DFT results

DFT (r2SCAN) run on tetragonal Au4Hf [I4/mmm, #139] finished: density = 17.67 g/cm³, mean distance to the nearest neighbour = 2.848 Å, lattice constant a = 3.560 Å, lattice constant c = 14.34 Å, mean distance from the Hf site to its 12 nearest neighbours = 2.996 Å
MACE-MPA-0 (machine-learned potential) run on trigonal Co2ZrSb2 [P-3m1, #164] finished: shear modulus (Hill average) = 15.88 GPa, Young's modulus (Hill average) = 45.47 GPa, elastic constant C11 = 162.2 GPa, elastic constant C12 = 89.59 GPa, elastic constant C13 = 82.88 GPa, elastic constant C33 = 161.6 GPa
DFT (LDA) run on tetragonal NbF4 [I4/mmm, #139] finished: volume = 12.0 Å³ per atom
DFT-PBEsol run on Sc4Co2NiZn [R-3m], +4.5% uniaxial strain along [1-100], other dimensions held finished: density of states within about 0.2 eV of the Fermi level = 0.728 states/eV per atom, energy relative to the unstrained cell = 15.93 meV/atom, uniaxial stress, positive in tension = 6.898 GPa
MACE-MPA-0 (machine-learned potential) run on AuPt2CoGe2 [P-6m2] finished: formation energy = 0.00 eV per atom
SevenNet-l3i5 (machine-learned potential) run on rhombohedral InZnSbSe [R3m, #160] finished: elastic constant C44 = 15.30 GPa, Poisson's ratio (Hill average) = 0.338, longitudinal speed of sound in a polycrystal = 3.450 km/s, transverse speed of sound in a polycrystal = 1.705 km/s, elastic Debye temperature = 181.9 K
GLLB-SC run on rhombohedral CdNaI3 [R-3, #148], (0001) in-plane biaxial strain of -1% (remark: doubtful) finished: hole mass (harmonic mean over directions) = 1.026 m_e
WC run on orthorhombic CuAuPtSc [Pmmm, #47] finished: calculated band gap = 0.00 eV